Calculated properties

Q: What does SevenNet-l3i5 (machine-learned potential) give for BiSbGe2O7 (C2) (remark: doubtful: the cell and its end members may not have kept one structure)?
A: The formation energy referenced to the C2/m phases of Bi2Ge2O7 and Sb2Ge2O7 is -6.201 meV atom⁻¹.